Formula; Space group; System; Method; Remark; Result
gas-phase dissociative electron attachment e⁻ + Sc(OH)(OiPr)2 → Sc(OH)(OiPr) + OiPr⁻; -; -; ωB97M-V//ωB97X-D3(BJ); not checked against measurements; thermochemical threshold energy at 0 K 3.23 eV
Pca2₁ Hf0.5Zr0.5O2 with 12.5% Ti on the cation sites; -; (111) film, -2% biaxial strain, Hf14Zr14Ti4O64 SQS cell, single domain, axis 1 = long axis, axis 3 ∥ P (fluorite reference); r²SCAN+rVV10; not checked against measurements; "elastic constant C11 416 GPa; elastic constant C22 408 GPa; elastic constant C33 385 GPa; elastic constant C23 133 GPa; elastic constant C13 121 GPa; elastic constant C12 168 GPa"
Ni2Si; No. 62; point defect Bi_Si, element-rich limits at μi = μi(pure element) or where a vacancy formation energy reaches zero, other compounds neglected; RPBE on r²SCAN geometries; not checked against measurements; "solution energy (Ni-rich, Bi from bulk Bi) 2.00 eV; solution energy (Si-rich, Bi from bulk Bi) 3.54 eV"
first transition state in the aqueous cleavage of the Ge-O bond of Ge(OH)3-OSiH3 (a cluster model of SiGe's oxide) by F⁻; -; "4 further explicit waters, etchant at 1 mol/L, associative path; at this point: Ge-F forms"; ωB97M-V/SMD//B3LYP-D4; -; "Ge-O Wiberg bond order (bond to the leaving group) 0.68; intrinsic atomic orbital charge on the central Ge 1.74 e; intrinsic atomic orbital charge on the leaving O -1.00 e; Ge-F Wiberg bond order (forming bond) 0.14"
gaseous AlMe3; -; name: trimethylaluminium (TMA); binary-encounter-Bethe (BEB) theory on G0W0 levels//ωB97X-D3(BJ); not checked against measurements; electron energy at the peak of the ionization cross section 66 eV
Ru(0001) (clean); -; "band of the bend of SiH bonded to three Ru (mixed with the antisymmetric stretch of H bonded to Ru and Si; symmetric stretch of H bonded to Ru and Si; the highest in wavenumber of 3 such; one mode per cell) at the reacting site before the step Cl* + SiH3* → SiH3Cl (earlier: SiH3Cl dissociates at its bond to Cl), 1.0 nm² surface cell"; rev-vdW-DF2; such values missed their lab check in r2SCAN+rVV10; harmonic wavenumber 682 cm-1
SiC; F-43m; B on Si's site at the Si core of the 30° Shockley partial, Burgers vector 1/6⟨112⟩, line along ⟨110⟩, glide plane (111), core structure: glide set, with its core atoms paired along the line, one defect per 12.3 Å of line; HSE06 on r²SCAN geometries; the same calculation in r2SCAN missed its lab check in Si; "binding energy to the dislocation (positive if they attract, Fermi level at mid-gap, charge +1 at the core and -1 in the bulk) 2.28 eV; binding energy to the dislocation (positive if they attract, charge +1) 4.30 eV; binding energy to the dislocation (positive if they attract, charge 0) 2.24 eV; binding energy to the dislocation (positive if they attract, charge -1) 0.74 eV"
baddeleyite (ZrO2); -; F_O-Y_Zr complex, charge 0, on the O site with 3 Zr at 2.05 to 2.16 Å, atom: Y with 6 O at 2.16 to 2.34 Å and 1 F at 2.24 Å, part of the defect; HSE06 ΔSCF on r²SCAN geometries; such values missed their lab check, which had only other elements; core-level Y 3d binding-energy shift (relative to Y on Zr's site at charge -1) 0.51 eV